free-standing (110) slab of polar orthorhombic (Pca21) Hf₀.₅Zr₀.₅O₂ with 8 cation layers, c is the polar axis, cation planes alternate between Hf and Zr, 2×1 surface unit cell, nothing adsorbed / r2SCAN+rVV10 (remark: the same calculation in HSE06 missed its lab check; the k-mesh can miss a band edge) / ionisation potential from the bulk valence band maximum averaged over the two faces 6.16 eV
a free-standing (-101) film of 8 cation layers cut from monoclinic (P21/c) ZrO2, with 5 H2O taken up on each face per 35 Å² cell / r2SCAN+rVV10 (remark: not checked against measurements; some molecules are loosely bound and turn easily; sensitive to the arrangement of H; the k-mesh can miss a band edge) / E_vac − E_VBM averaged over both surfaces 6.27 eV / EA (average of both surfaces) 2.06 eV / calculated band-gap energy (counting any surface states) 4.2 eV
free-standing (101) slab of polar orthorhombic (Pca21) HfO₂ with 8 cation layers, polar axis: c, supercell: 1×2, negative-to-positive face transfer: 1 O²⁻ per 73 Å² / one-shot HSE06 on r2SCAN+rVV10 orbitals and geometries (remark: this method missed its lab check; the k-mesh can miss a band edge) / ionization energy (IE) from the bulk VBM at the face with positive polarization charge 7.93 eV / bulk-referenced IP on the negative side of the polarization 7.30 eV